Computed values

Q³ α-cristobalite SiO2(101) surface (4.9 SiOH nm⁻²), band of the O-H stretch of weakly hydrogen-bonded OH bonded to Si (the higher in wavenumber of 2 such; 3 modes per cell) at the reacting site before the step O-H* + MoCl5 → O-MoCl4* + HCl, cell area 1.6 nm² | rev-vdW-DF2 | mean bond length ⟨r⟩ of the stretching bonds 0.976 Å